DFT results

* gaseous tris(acetylacetonato)indium (In(acac)3), C atom (bonded to H and 2 C; one of 3 alike), isolated molecule: HSE06 ΔSCF on r2SCAN+rVV10 geometries (remark: its lab check passed, but lacked some of these elements) C 1s ionization potential (IP, relative to vacuum, aligned to one experimental line) 289.41 eV, XPS chemical shift of C 1s vs. C bonded to 4 H in CH4(g) -1.43 eV
* Si, C-vacancy complex (C_Si–Vac_Si), total spin moment of 1 μB in the -1 charge state and 0 μB in the -2 charge state: HISS (remark: the spin is unsure) configuration coordinate displacement ΔQ for the -1/-2 transition 4.27 amu^½ Å, largest single-atom relaxation between charge states -1 and -2 0.45 Å